Computed values

| compound | space group | functional | result |
|---|---|---|---|
| V<sub>4</sub>C<sub>2</sub>AsSe | P-6m2, hexagonal | PET-MAD-S 1.6 (machine-learned potential) | isotropic shear modulus μ (Hill approximation) 113.8 GPa; E<sub>Hill</sub> 282.4 GPa; elastic stiffness constant C<sub>11</sub> 319.4 GPa; elastic stiffness constant C<sub>12</sub> 109.9 GPa; elastic stiffness constant C<sub>13</sub> 110.3 GPa; elastic stiffness constant C<sub>33</sub> 334.6 GPa |
| K<sub>3</sub>AuI<sub>2</sub> | I4/mmm, tetragonal | PET-MAD-S 1.6 (machine-learned potential) | isotropic shear modulus μ (Hill approximation) 6.68 GPa; E<sub>Hill</sub> 16.91 GPa; elastic stiffness constant C<sub>11</sub> 20.81 GPa; elastic stiffness constant C<sub>12</sub> 12.68 GPa; elastic stiffness constant C<sub>13</sub> 2.61 GPa; elastic stiffness constant C<sub>33</sub> 30.87 GPa |
| InAl<sub>4</sub>P<sub>3</sub>As<sub>2</sub> | Imm2, orthorhombic | SevenNet-l3i5 (machine-learned potential) | isotropic shear modulus μ (Hill approximation) 34.98 GPa; E<sub>Hill</sub> 90.15 GPa; Poisson's ratio (Hill) 0.289; Vickers hardness (empirical model) 5.282 GPa; isotropic aggregate V<sub>P</sub> 5.912 km s⁻¹; polycrystalline transverse sound velocity 3.223 km s⁻¹ |
| Y2Ir2Zn | Immm | PET-MAD-S 1.6 (machine-learned potential) | isotropic shear modulus μ (Hill approximation) 40.64 GPa; E<sub>Hill</sub> 109.3 GPa; Poisson's ratio (Hill) 0.344; isotropic aggregate V<sub>P</sub> 4.048 km s⁻¹; polycrystalline transverse sound velocity 1.972 km s⁻¹; θ<sub>D</sub> from elastic constants 243.2 K |
| Cs<sub>2</sub>NiBr<sub>5</sub> | I4mm, tetragonal | DFT-PBEsol | isotropic shear modulus μ (Hill approximation) 5.48 GPa; E<sub>Hill</sub> 14.11 GPa; elastic stiffness constant C<sub>11</sub> 16.43 GPa; elastic stiffness constant C<sub>12</sub> 6.81 GPa; elastic stiffness constant C<sub>13</sub> 9.09 GPa; elastic stiffness constant C<sub>33</sub> 16.68 GPa |
| ordered AlAs<sub>0.6</sub>Sb<sub>0.4</sub> | Imm2, orthorhombic | PET-MAD-S 1.6 (machine-learned potential) | isotropic shear modulus μ (Hill approximation) 34.57 GPa; E<sub>Hill</sub> 86.93 GPa; Poisson's ratio (Hill) 0.257; Vickers hardness (empirical model) 5.221 GPa; isotropic aggregate V<sub>P</sub> 5.180 km s⁻¹; polycrystalline transverse sound velocity 2.962 km s⁻¹ |
| Be<sub>3</sub>Cd<sub>2</sub>Zn<sub>2</sub>S<sub>7</sub> | R3m, rhombohedral | PET-OMAD-S (machine-learned potential) | isotropic shear modulus μ (Hill approximation) 31.50 GPa; E<sub>Hill</sub> 82.81 GPa; elastic stiffness constant C<sub>11</sub> 114.4 GPa; elastic stiffness constant C<sub>12</sub> 48.16 GPa; elastic stiffness constant C<sub>13</sub> 46.79 GPa; elastic stiffness constant C<sub>33</sub> 165.4 GPa |
| SnSi<sub>6</sub>C | P-42m, tetragonal | DFT-PBEsol | isotropic shear modulus μ (Hill approximation) 45.24 GPa; E<sub>Hill</sub> 117.3 GPa; elastic stiffness constant C<sub>11</sub> 147.8 GPa; elastic stiffness constant C<sub>12</sub> 77.28 GPa; elastic stiffness constant C<sub>13</sub> 71.01 GPa; elastic stiffness constant C<sub>33</sub> 135.0 GPa |
| Sr<sub>2</sub>Pd | Fm-3m, cubic | N12 | isotropic shear modulus μ (Hill approximation) 9.07 GPa; E<sub>Hill</sub> 24.43 GPa; elastic stiffness constant C<sub>11</sub> 63.87 GPa; elastic stiffness constant C<sub>12</sub> 7.98 GPa; elastic stiffness constant C<sub>44</sub> 3.24 GPa; Poisson's ratio (Hill) 0.347 |
| Cs<sub>2</sub>AgAuTe<sub>2</sub> | P-6m2, hexagonal | DFT (LDA) | isotropic shear modulus μ (Hill approximation) 16.03 GPa; E<sub>Hill</sub> 41.56 GPa; elastic stiffness constant C<sub>11</sub> 77.39 GPa; elastic stiffness constant C<sub>12</sub> 45.13 GPa; elastic stiffness constant C<sub>13</sub> 14.56 GPa; elastic stiffness constant C<sub>33</sub> 37.56 GPa |
| ZrTaTi<sub>2</sub>Ge<sub>2</sub> | P4mm, tetragonal | PET-OMat-S (machine-learned potential) | isotropic shear modulus μ (Hill approximation) 64.46 GPa; E<sub>Hill</sub> 167.8 GPa; elastic stiffness constant C<sub>11</sub> 181.9 GPa; elastic stiffness constant C<sub>12</sub> 136.6 GPa; elastic stiffness constant C<sub>13</sub> 89.84 GPa; elastic stiffness constant C<sub>33</sub> 276.9 GPa |
| GaAl<sub>4</sub>AsSb<sub>4</sub> | R3m, rhombohedral | PET-MAD-S 1.6 (machine-learned potential) | isotropic shear modulus μ (Hill approximation) 28.90 GPa; E<sub>Hill</sub> 73.19 GPa; elastic stiffness constant C<sub>11</sub> 93.81 GPa; elastic stiffness constant C<sub>12</sub> 32.72 GPa; elastic stiffness constant C<sub>13</sub> 27.38 GPa; elastic stiffness constant C<sub>33</sub> 107.6 GPa |
| Ag3Si2 | R-3m | SevenNet-l3i5 (machine-learned potential) | isotropic shear modulus μ (Hill approximation) 11.80 GPa; E<sub>Hill</sub> 33.82 GPa; elastic stiffness constant C<sub>11</sub> 95.74 GPa; elastic stiffness constant C<sub>12</sub> 72.35 GPa; elastic stiffness constant C<sub>13</sub> 73.09 GPa; elastic stiffness constant C<sub>33</sub> 147.0 GPa |
| Ra<sub>2</sub>MgF<sub>6</sub> | I4/mmm, tetragonal | PET-MAD-S 1.6 (machine-learned potential) | isotropic shear modulus μ (Hill approximation) 24.94 GPa; E<sub>Hill</sub> 65.50 GPa; elastic stiffness constant C<sub>11</sub> 111.6 GPa; elastic stiffness constant C<sub>12</sub> 29.27 GPa; elastic stiffness constant C<sub>13</sub> 44.92 GPa; elastic stiffness constant C<sub>33</sub> 70.89 GPa |
| Ta<sub>4</sub>WNb | P4/mmm, tetragonal | PET-MAD-S 1.6 (machine-learned potential) | isotropic shear modulus μ (Hill approximation) 42.96 GPa; E<sub>Hill</sub> 117.1 GPa; elastic stiffness constant C<sub>11</sub> 191.8 GPa; elastic stiffness constant C<sub>12</sub> 120.2 GPa; elastic stiffness constant C<sub>13</sub> 119.7 GPa; elastic stiffness constant C<sub>33</sub> 183.5 GPa |
| Cd3HgS3Te | P3m1 | DFT-PBEsol | isotropic shear modulus μ (Hill approximation) 14.81 GPa; E<sub>Hill</sub> 40.68 GPa; elastic stiffness constant C<sub>11</sub> 74.70 GPa; elastic stiffness constant C<sub>12</sub> 46.13 GPa; elastic stiffness constant C<sub>13</sub> 38.88 GPa; elastic stiffness constant C<sub>33</sub> 86.13 GPa |
| BeZn2CdS4 | P-42m | SevenNet-0 (machine-learned potential) | isotropic shear modulus μ (Hill approximation) 29.85 GPa; E<sub>Hill</sub> 78.60 GPa; Γ-point frequency of the computational cell's topmost phonon branch 481.0 cm-1; ΔH<sub>mix</sub> relative to BeCd<sub>3</sub>S<sub>4</sub> (P-43m) and BeZn<sub>3</sub>S<sub>4</sub> (P-43m) 16.77 meV/atom; Poisson's ratio (Hill) 0.317; isotropic aggregate V<sub>P</sub> 5.300 km s⁻¹ |
| BaMgLi<sub>2</sub>V<sub>2</sub>O<sub>8</sub> | P-3, trigonal | DFT-PBEsol | isotropic shear modulus μ (Hill approximation) 46.97 GPa; E<sub>Hill</sub> 118.7 GPa; elastic stiffness constant C<sub>11</sub> 149.2 GPa; elastic stiffness constant C<sub>12</sub> 59.06 GPa; elastic stiffness constant C<sub>13</sub> 49.51 GPa |
| Na2ThBr5Cl | Cm | PET-OMat-S+D3(BJ) (machine-learned potential) | isotropic shear modulus μ (Hill approximation) 6.02 GPa; E<sub>Hill</sub> 15.42 GPa; Γ-point frequency of the computational cell's topmost phonon branch 250.9 cm-1; ΔH<sub>mix</sub> relative to Na<sub>2</sub>ThBr<sub>6</sub> (P-31m) and Na<sub>2</sub>ThCl<sub>6</sub> (P-31m) 1.089 meV/atom; Poisson's ratio (Hill) 0.281 |
| Fe<sub>2</sub>CoPt<sub>3</sub> | P2/m, monoclinic | EAM (force field) | isotropic shear modulus μ (Hill approximation) 59.91 GPa; E<sub>Hill</sub> 164.8 GPa; Poisson's ratio (Hill) 0.375; isotropic aggregate V<sub>P</sub> 4.292 km s⁻¹; polycrystalline transverse sound velocity 1.917 km s⁻¹; θ<sub>D</sub> from elastic constants 275.1 K |
| Ta<sub>2</sub>W<sub>2</sub>MoN<sub>5</sub> | P3m1, trigonal | PET-OMat-S (machine-learned potential) | isotropic shear modulus μ (Hill approximation) 159.2 GPa; E<sub>Hill</sub> 413.7 GPa; elastic stiffness constant C<sub>11</sub> 584.4 GPa; elastic stiffness constant C<sub>12</sub> 197.0 GPa; elastic stiffness constant C<sub>13</sub> 233.7 GPa; elastic stiffness constant C<sub>33</sub> 601.8 GPa |
| CrAg5 | Cmmm | PET-OMat-S (machine-learned potential) | isotropic shear modulus μ (Hill approximation) 26.20 GPa; E<sub>Hill</sub> 70.79 GPa; Poisson's ratio (Hill) 0.351; isotropic aggregate V<sub>P</sub> 3.503 km s⁻¹; polycrystalline transverse sound velocity 1.678 km s⁻¹; θ<sub>D</sub> from elastic constants 216.0 K |
| ScZr<sub>2</sub>Si | I-4m2, tetragonal | PET-OMAD-S (machine-learned potential) | isotropic shear modulus μ (Hill approximation) 45.18 GPa; E<sub>Hill</sub> 117.1 GPa; elastic stiffness constant C<sub>11</sub> 137.2 GPa; elastic stiffness constant C<sub>12</sub> 98.86 GPa; elastic stiffness constant C<sub>13</sub> 61.26 GPa; elastic stiffness constant C<sub>33</sub> 146.2 GPa |
| BaPtAuIn | R3m, rhombohedral | SevenNet-l3i5 (machine-learned potential) | isotropic shear modulus μ (Hill approximation) 17.00 GPa; E<sub>Hill</sub> 46.09 GPa; elastic stiffness constant C<sub>11</sub> 93.62 GPa; elastic stiffness constant C<sub>12</sub> 58.56 GPa; elastic stiffness constant C<sub>13</sub> 30.20 GPa; elastic stiffness constant C<sub>33</sub> 69.97 GPa |
| Ta<sub>2</sub>CrTiMn<sub>2</sub> | C2/m, monoclinic | PET-OMat-S (machine-learned potential) | isotropic shear modulus μ (Hill approximation) 71.44 GPa; E<sub>Hill</sub> 192.6 GPa; Poisson's ratio (Hill) 0.348; isotropic aggregate V<sub>P</sub> 5.253 km s⁻¹; polycrystalline transverse sound velocity 2.536 km s⁻¹; θ<sub>D</sub> from elastic constants 350.1 K |
| AuAg<sub>2</sub>Zn | P4/mmm, tetragonal | PET-OMAD-S (machine-learned potential) | isotropic shear modulus μ (Hill approximation) 36.44 GPa; E<sub>Hill</sub> 99.30 GPa; elastic stiffness constant C<sub>11</sub> 153.7 GPa; elastic stiffness constant C<sub>12</sub> 109.5 GPa; elastic stiffness constant C<sub>13</sub> 101.1 GPa; elastic stiffness constant C<sub>33</sub> 154.6 GPa |
| In<sub>3</sub>P<sub>2</sub>As | Pmn2<sub>1</sub>, orthorhombic | GFN1-xTB (tight binding) | isotropic shear modulus μ (Hill approximation) 20.99 GPa; E<sub>Hill</sub> 56.62 GPa; Poisson's ratio (Hill) 0.349; Vickers hardness (empirical model) 3.170 GPa; isotropic aggregate V<sub>P</sub> 4.281 km s⁻¹; polycrystalline transverse sound velocity 2.064 km s⁻¹ |
| Ti<sub>2</sub>GaB<sub>3</sub> | Imm2, orthorhombic | PET-OMat-S (machine-learned potential) | isotropic shear modulus μ (Hill approximation) 85.80 GPa; E<sub>Hill</sub> 222.9 GPa; Γ-point frequency of the computational cell's topmost phonon branch 835.1 cm-1; Poisson's ratio (Hill) 0.299; isotropic aggregate V<sub>P</sub> 7.583 km s⁻¹; polycrystalline transverse sound velocity 4.062 km s⁻¹ |
| wurtzite AlP | P63mc | PET-OMAD-S (machine-learned potential) | isotropic shear modulus μ (Hill approximation) 40.25 GPa; E<sub>Hill</sub> 103.8 GPa; Γ-point frequency of the computational cell's topmost phonon branch 431.9 cm-1; Poisson's ratio (Hill) 0.290; isotropic aggregate V<sub>P</sub> 7.606 km s⁻¹; polycrystalline transverse sound velocity 4.139 km s⁻¹ |
| Ga3Al2P4As | R3m | PET-MAD-S 1.6 (machine-learned potential) | isotropic shear modulus μ (Hill approximation) 46.50 GPa; E<sub>Hill</sub> 115.9 GPa; elastic stiffness constant C<sub>11</sub> 147.0 GPa; elastic stiffness constant C<sub>12</sub> 44.77 GPa; elastic stiffness constant C<sub>13</sub> 35.78 GPa; elastic stiffness constant C<sub>33</sub> 157.8 GPa |
| NaICl<sub>6</sub> | R-3, rhombohedral | PBEsol+SOC | isotropic shear modulus μ (Hill approximation) 5.24 GPa; E<sub>Hill</sub> 13.55 GPa; elastic stiffness constant C<sub>11</sub> 17.60 GPa; elastic stiffness constant C<sub>12</sub> 5.94 GPa; elastic stiffness constant C<sub>13</sub> 7.65 GPa |
| In<sub>2</sub>GaPSb<sub>2</sub> | P3m1, trigonal | MACE-MPA-0 (machine-learned potential) | isotropic shear modulus μ (Hill approximation) 21.55 GPa; E<sub>Hill</sub> 56.44 GPa; elastic stiffness constant C<sub>11</sub> 83.89 GPa; elastic stiffness constant C<sub>12</sub> 34.37 GPa; elastic stiffness constant C<sub>13</sub> 28.86 GPa; elastic stiffness constant C<sub>33</sub> 93.13 GPa |